PBEsol on r2SCAN+rVV10 geometries predicts that a free-standing (010) slab of polar orthorhombic (Pca21) ZrO2 with 4 cation layers (P ∥ c, 2 × (O → 2 F) per face, 27 Å² cell) (remark: not checked against measurements; the bare film is only metastable; it may have no barrier to the lower form; only metastable) has a reaction energy relative to the bare film per O replaced by 2 F, consuming HF and releasing H2O (negative if favorable) of -2.188 eV.

PBEsol on r2SCAN+rVV10 geometries predicts that an unsupported 5-cation-layer HfO2 (101) slab cleaved from the tetragonal P42/nmc phase (each surface loses 1 O per 45 Å² cell and gains 2 Cl per O lost, hkl referred to a 3.6 × 3.6 × 5.2 Å cell) (remark: not checked against measurements; the bare film is only metastable) has a reaction energy relative to the bare film per O replaced by 2 Cl, consuming HCl and releasing H2O (negative if favorable) of -2.017 eV.

one-shot HSE06 on r2SCAN+rVV10 orbitals and geometries gives a free-standing (001) slab of polar orthorhombic (Pca21) Hf0.5Zr0.5O2 with 6 cation layers (c-axis polarization, plane-by-plane Hf/Zr alternation, 1×2 surface supercell, 1 extra O²⁻ on the positive surface and as many missing from the negative surface per 53 Å²) (remark: not checked against measurements; it may have no barrier to the lower form; rough, as the bare film leaves this phase; only metastable) an E(film with charges on its faces) − E(bare film), per charge pair of 3.080 eV.

r2SCAN on r2SCAN+rVV10 geometries gives an unsupported monoclinic θ-Al2O3(001) film (C2/m, 6 cation layers) (2×1 slab with H2O adsorbed on both sides, 5 per 34 Å² on each, indexed to a 11.8 × 2.9 × 5.6 Å cell) (remark: the same calculation in r2SCAN+rVV10 missed its lab check) a binding energy per adsorbed H2O relative to the pristine film (negative for favorable binding) of -1.368 eV.